Computed values

W3B2C2 (space group P-6m2, hexagonal) by r2SCAN => formation enthalpy -0.1 eV/atom
MoVBiO7 (space group P2_1, monoclinic) by G0W0 from r2SCAN => calculated Eg (G0W0) 2.72 eV